DFT results

Compound & Space group & System & Functional & Result \\
\hline
CsTiO6Cl & P312 & - & PET-OMAD-S (machine-learned potential) & cell volume per atom 15 Å3/atom \\
ZnCd2O3 & #9 & - & PBEsol & average distance from Cd to its 4 nearest neighbors 2.188 Å \\
ZrNbWPd & Immm & +2% uniaxial strain along [010] & HSE06 & density of states N(E) averaged over approximately E_F ± 0.2 eV 0.660 states/eV per atom; strain energy 3.534 meV per atom; uniaxial stress (tension positive) 2.467 GPa \\
Be6S5O & #157 & +1.6% (0001) biaxial strain, out-of-plane dimension fixed & r2SCAN & average nearest-neighbor distance 1.938 Å; min. Be–1NN distance 1.725 Å; longest Be–neighbour distance in the first coordination sphere 2.086 Å \\